Computed values

ε-titanium monoxide; DFT-r2SCAN; ρ_calc 5.17 g/cm3; energy relative to competing phases -70 meV atom⁻¹; E_coh 6.57 eV atom⁻¹; electronic DOS g(E_F) 0.09 per eV per atom; vs experimental value: TiO (cubic, Fm-3m): cohesive energy 6.42 eV per atom (atomization enthalpy at 298 K, thermochemical cycle); TiO (phase not stated): density 4.95 g/cm³ (cubic)
KSr2Si2PN6 (space group P21/c, monoclinic); DFT-r2SCAN; ρ_calc 3.83 g/cm3; E_coh 4.99 eV atom⁻¹
Na15W4O20 (space group P-1, triclinic); r2SCAN+U; ρ_calc 4.87 g/cm3; energy relative to competing phases 42 meV atom⁻¹
ScIrTe (space group F-43m, cubic); DFT-r2SCAN; ρ_calc 9.68 g/cm3; energy relative to competing phases 76 meV atom⁻¹; E_coh 5.49 eV atom⁻¹
Ni12Zn9Sn2Ge (space group Cm, monoclinic); DFT-r2SCAN; ρ_calc 9.03 g/cm3; energy relative to competing phases 47 meV atom⁻¹; E_coh 3.51 eV atom⁻¹; electronic DOS g(E_F) 0.45 per eV per atom
Ca2CrN3 (space group P-1, triclinic); DFT-r2SCAN; ρ_calc 3.55 g/cm3; energy relative to competing phases -14 meV atom⁻¹; E_coh 4.82 eV atom⁻¹
Ga6SnIO13F3 (space group Cm, monoclinic); optB86b-vdW; ρ_calc 5.92 g/cm3; energy relative to competing phases 50 meV atom⁻¹
Fe10Pt17Al3 (space group C2, monoclinic); DFT-r2SCAN; ρ_calc 15.36 g/cm3; E_coh 5.57 eV atom⁻¹; electronic DOS g(E_F) 0.464 per eV per atom
Bi2Se (space group P-3m1, trigonal); r2SCAN+rVV10; ρ_calc 8.67 g/cm3; energy relative to competing phases 6 meV atom⁻¹; E_coh 2.84 eV atom⁻¹; electronic DOS g(E_F) 0.05 per eV per atom
CrTi23O48 (space group P1, triclinic); DFT-r2SCAN; ρ_calc 3.74 g/cm3; energy relative to competing phases 12 meV atom⁻¹; E_coh 6.71 eV atom⁻¹
Ti3N4 (titanium(IV) nitride) (space group Pm-3m, cubic); DFT-r2SCAN; ρ_calc 4.67 g/cm3; energy relative to competing phases 288 meV atom⁻¹; E_coh 6.16 eV atom⁻¹; electronic DOS g(E_F) 0.34 per eV per atom
TlZn8Te6Se3 (space group P1); r2SCAN+rVV10; ρ_calc 5.88 g/cm3; energy relative to competing phases 65 meV atom⁻¹; E_coh 2.70 eV atom⁻¹
Sc4Mg11Si (space group P21/m); DFT-r2SCAN; ρ_calc 2.15 g/cm3; E_coh 2.56 eV atom⁻¹; electronic DOS g(E_F) 0.487 per eV per atom
VCrSnSb (space group P3m1, trigonal); DFT-r2SCAN; ρ_calc 6.68 g/cm3; energy relative to competing phases 172 meV atom⁻¹; E_coh 3.46 eV atom⁻¹; electronic DOS g(E_F) 0.61 per eV per atom
D022 TiAl3 (space group I4/mmm); DFT-r2SCAN; ρ_calc 3.42 g/cm3; energy relative to competing phases 9 meV atom⁻¹; E_coh 4.30 eV atom⁻¹; electronic DOS g(E_F) 0.39 per eV per atom; vs experimental value: density 3.35 g/cm³
MgNiAs (space group Pnma, orthorhombic); r2SCAN+rVV10; ρ_calc 5.90 g/cm3; energy relative to competing phases 21 meV atom⁻¹; E_coh 3.77 eV atom⁻¹; electronic DOS g(E_F) 0.45 per eV per atom